First-principles data

formula  system  theory  remark  result
Me-amd adsorbed on Si-terminated NiSi2(111) precovered with 5.2 CH3 per nm²  1.15 nm² cell, Me-amd: N,N'-dimethylacetamidinate  rev-vdW-DF2  -  shortest N-Si distance (adsorbate N, surface Si) 1.88 Å; longest C–N bond in the adsorbed species 1.48 Å; intra-adsorbate C–C bond length 1.51 Å
N adatom on N-precovered (2.0 per nm²), Si-terminated NbSi₂(101̄2)  1.53 nm² of surface per periodic cell  rev-vdW-DF2  the surface itself rearranges; the search may have missed a lower arrangement of the layer  shortest N-Si distance (adsorbate N, surface Si) 1.74 Å; shortest N-Nb distance (adsorbate N, surface Nb) 2.17 Å
atomic N adsorbed on 4H-SiC(000-1), with one H on each top C atom  surface coverage 1.02 /nm²  r²SCAN+rVV10  a bond of the surface opens  shortest adsorbate–surface N–Si distance 1.74 Å; shortest adsorbate–surface N–C distance 1.39 Å
SiIN(C(CH₃)(NCH₃))(CH₃) on the Ni/Si-terminated (010) surface of NiSi (axes b < a < c)  -  rev-vdW-DF2  -  shortest N-Si distance (adsorbate N, surface Si) 1.76 Å; shortest C-Si distance (adsorbate C, surface Si) 1.96 Å; shortest Si-Ni distance (adsorbate Si, surface Ni) 2.31 Å; shortest Si-Si bond length at the adsorbate/surface interface 2.35 Å; longest C–N bond in the adsorbed species 1.48 Å; intra-adsorbate C–C bond length 1.53 Å